Simulation summary

| crystal | functional | remark | result |
|---|---|---|---|
| melt-quenched amorphous 72Al2O3·28La2O3 | r2SCAN+rVV10 | a learned potential made the glass | harmonic heat capacity (500 K) 0.652 J/(g K); harmonic heat capacity (600 K) 0.681 J/(g K) |
| melt-quenched amorphous Si0.6Al0.25B0.15O0.863N0.625 | r2SCAN+rVV10 | a learned potential made the glass | harmonic heat capacity (100 K) 0.217 J/(g K); harmonic heat capacity (150 K) 0.376 J/(g K); harmonic heat capacity (200 K) 0.518 J/(g K); harmonic heat capacity (250 K) 0.641 J/(g K); harmonic heat capacity (300 K) 0.744 J/(g K); harmonic heat capacity (400 K) 0.900 J/(g K) |